Calculated properties

With r²SCAN, we obtain for Cs8HfMo6O24 (C2/m) a ΔH_f of -2.4 eV atom⁻¹.

Calculations on CoIr (P-3m1) with r²SCAN yield a calculated band gap of 0.0 eV.

With r²SCAN, we obtain for Zr2SnN (P6_3/mmc) a net magnetic moment μ of 0.0 μB/atom.

With r²SCAN, we obtain for Y6RuO12 (R-3) a shear modulus of 64 GPa and a Young's modulus of 168 GPa.

Calculations on Rb2MgZn2Si2H10 (C2/c) with r²SCAN yield a shear modulus of 13 GPa and a Young's modulus of 34 GPa.

With r²SCAN+rVV10, we obtain for the (100) surface of Rh2Si3Te3 (Pc) (remark: may be polar) a specific surface energy of 0.5 J m⁻².

As measured, NiF2 (P42/mnm) has a band gap of 9.0 eV. Calculations on PdF2-type nickel(II) fluoride (Pa-3) with r²SCAN+U yield a calculated band gap of 4.7 eV.

Calculations on BaLaH2OCl (P4/nmm) with HSE06 yield a calculated band gap of 4.2 eV.